First-principles data

compound; space group; theory; shear modulus [GPa]; modulus of elasticity [GPa]; Poisson ratio; mass per unit volume [g/cm3]; bulk modulus −V(∂P/∂V) [GPa]; universal anisotropy; expt.
Sr2Sc2Si2O; I4/mmm; r2SCAN meta-GGA; 48.8; 116; 0.19; 3.57; 59.7; 0.57; -
SmCoC2; Amm2; r2SCAN meta-GGA; 97.5; 246; 0.26; 7.72; 168; 0.35; -
ordered KBr0.2Cl0.8; C2/m; r2SCAN+rVV10; 10.6; 27.0; 0.28; 2.22; 20.2; 2.4; -
ordered PdIn0.75Al0.25; P4/mmm; r2SCAN meta-GGA; 41.8; 114; 0.36; 9.94; 140; 1.1; -
Ag3Bi3MnSe8; R-3m; r2SCAN+rVV10; 20.4; 54.5; 0.34; 7.29; 55.7; 0.32; -
KSn(C2O4)F; P21/c; r2SCAN+rVV10; 11.8; 29.8; 0.26; 3.41; 19.6; 3.1; -
La2MgAu4Al3; P-4m2; r2SCAN meta-GGA; 30.7; 83.0; 0.35; 9.11; 92.5; 0.39; -
Zr6NiSi2; P-62m; r2SCAN meta-GGA; 62.4; 161; 0.29; 6.32; 126; 0.17; -
Bi2TeSe2; R3m; r2SCAN+rVV10; 19.7; 49.2; 0.25; 7.55; 29.4; 1.6; Bi2TeSe2 (tetradymite structure, R-3m): density = 7.94 g/cm³ (from X-ray cell)
Ba3SrMg8; P3m1; r2SCAN meta-GGA; 14.7; 36.4; 0.24; 2.88; 23.5; 0.16; -
Au3P11; Cm; r2SCAN meta-GGA; 42.8; 106; 0.24; 5.58; 66.7; 0.65; -
Sr2Ni5B4; C2/m; r2SCAN meta-GGA; 66.1; 169; 0.28; 6.09; 125; 0.61; -
Sc4IrPd2; R-3m; r2SCAN meta-GGA; 48.0; 125; 0.30; 7.14; 104; 0.46; -
ScNiRh2B; P4/mmm; r2SCAN meta-GGA; 93.0; 242; 0.30; 8.21; 203; 0.56; -
SbB3O6; C2; r2SCAN meta-GGA; 40.1; 98.2; 0.22; 3.76; 40.7; 7.4; -
Hf5TiN5; C2/m; r2SCAN meta-GGA; 139; 351; 0.26; 12.4; 247; 0.03; -
Mn2RuSi; F-43m; r2SCAN meta-GGA; 58.2; 155; 0.33; 7.81; 150; 6.2; -
BaLaPd10; Pmmm; r2SCAN meta-GGA; 43.1; 116; 0.34; 9.82; 122; 0.15; -
ErAu3Al7; R-3c; r2SCAN meta-GGA; 69.0; 173; 0.25; 8.07; 114; 0.22; -
ordered MgRuSn0.5Ge0.5; P4mm; r2SCAN meta-GGA; 43.3; 111; 0.28; 6.56; 86.1; 0.69; -
TiPd2Zn; Pmmn; r2SCAN meta-GGA; 53.8; 146; 0.36; 9.28; 171; 0.73; -
Zr4AlC2Se; P-6m2; r2SCAN meta-GGA; 106; 255; 0.20; 6.05; 142; 0.02; -
Sc2Mg2Pd3; R-3m; r2SCAN meta-GGA; 33.2; 88.3; 0.33; 5.80; 86.8; 0.63; -
SrAgAlF6; P-31c; r2SCAN meta-GGA; 21.8; 58.7; 0.34; 4.24; 55.8; 1.7; -